formula	case	theory	remark	result
TiN(111) with θ(O) = 1 at the next N sites and θ(H) = 1/3 on top of the O	(dimethylamino)trimethylsilane adsorbed, A = 0.93 nm² per cell	RPBE//r²SCAN+rVV10	not checked against measurements	adsorption energy of the intact molecule, negative when bound 0.05 eV
β-Ga2O3	Li_i diffusion, path: the lowest for long-range travel along one line, charge +1	r2SCAN	not checked against measurements	migration energy Em at ΔV/V0 = -1.5% (hydrostatic) 0.373 eV; migration energy Em at ΔV/V0 = +1.5% (hydrostatic) 0.344 eV; migration barrier Em (ε_biaxial = -2%, (001) plane) 0.426 eV; migration barrier Em (ε_biaxial = +2%, (001) plane) 0.291 eV; Em under [100] uniaxial stress at -1% strain 0.377 eV; Em under [100] uniaxial stress at +1% strain 0.342 eV
reaction Ta((CH3)3CN)(N(CH3)2)2(NH2)* + H* → Ta((CH3)3CN)(N(CH3)2)(NH2)* + HN(CH3)2* on N-terminated ε-TaN(10-11)	-	rev-vdW-DF2	-	transition-state Ta–N bond length for the bond being broken 2.90 Å; N···H distance in the TS geometry (bond making) 1.26 Å; transition-state imaginary-mode wavenumber with immobile slab atoms, sign dropped 916 cm^-1; net charge on the adsorbate at the saddle point (Bader partitioning) -0.48 e; ZPE correction to Ea,fwd -0.04 eV
RuOF adsorbed on Ru(0001) with an B precoverage of 23.6 nm⁻²	in-plane cell area 1.02 nm²	r²SCAN+rVV10//rev-vdW-DF2	the same calculation in rev-vdW-DF2 missed its lab check on clean surfaces; a pose with a barely broken bond is lower; an adsorbed state may be short-lived; the layer has a lower arrangement that the search missed; the search may have missed a lower arrangement of the layer; may be bound too weakly, as this method favours another spin	adsorption energy ΔE_ads (exothermic negative) -7.07 eV; ΔΔE_ads vs. clean surface (positive = weaker binding) -1.78 eV